Calculated properties

MnC6N2H4Br2 (P21, #4); r2SCAN+rVV10; B/G ratio 2.28; speed of sound (longitudinal) 3.08 km/s; shear wave velocity 1.62 km/s; Debye sound velocity v_D 1.81 km/s; θ_D 221 K; minimal lattice thermal conductivity (k_min) 0.59 W/(m K)
LuInO3 (Pnma, #62); DFT (r2SCAN); B/G ratio 2.65; speed of sound (longitudinal) 5.30 km/s; shear wave velocity 2.66 km/s; Debye sound velocity v_D 2.98 km/s; θ_D 381 K; minimal lattice thermal conductivity (k_min) 1.1 W/(m K)
Sr3Zn3In2 (Cmcm, #63); DFT (r2SCAN) (remark: metallic, and in good metals electrons carry most of the heat); B/G ratio 2.07; speed of sound (longitudinal) 3.43 km/s; shear wave velocity 1.86 km/s; Debye sound velocity v_D 2.07 km/s; θ_D 204 K; minimal lattice thermal conductivity (k_min) 0.43 W/(m K)
BaCaAl4 (P-3m1, #164); DFT (r2SCAN) (remark: metallic, and in good metals electrons carry most of the heat); B/G ratio 1.47; speed of sound (longitudinal) 5.31 km/s; shear wave velocity 3.17 km/s; Debye sound velocity v_D 3.51 km/s; θ_D 365 K; minimal lattice thermal conductivity (k_min) 0.79 W/(m K)
Gd2In (P63/mmc, #194); DFT (r2SCAN) (remark: metallic, and in good metals electrons carry most of the heat); B/G ratio 2.07; speed of sound (longitudinal) 3.28 km/s; shear wave velocity 1.78 km/s; Debye sound velocity v_D 1.98 km/s; θ_D 193 K; minimal lattice thermal conductivity (k_min) 0.40 W/(m K)
NiCd (Fd-3m, #227); DFT (r2SCAN) (remark: metallic, and in good metals electrons carry most of the heat); B/G ratio 2.52; speed of sound (longitudinal) 4.18 km/s; shear wave velocity 2.13 km/s; Debye sound velocity v_D 2.38 km/s; θ_D 286 K; minimal lattice thermal conductivity (k_min) 0.76 W/(m K)
Hf7ZrO16 (I-4m2, #119); DFT (r2SCAN); B/G ratio 3.11; speed of sound (longitudinal) 5.36 km/s; shear wave velocity 2.54 km/s; Debye sound velocity v_D 2.86 km/s; θ_D 382 K; minimal lattice thermal conductivity (k_min) 1.2 W/(m K)
Ca2AgO3 (C2/m, #12); DFT (r2SCAN); B/G ratio 1.85; speed of sound (longitudinal) 6.19 km/s; shear wave velocity 3.47 km/s; Debye sound velocity v_D 3.86 km/s; θ_D 483 K; minimal lattice thermal conductivity (k_min) 1.3 W/(m K)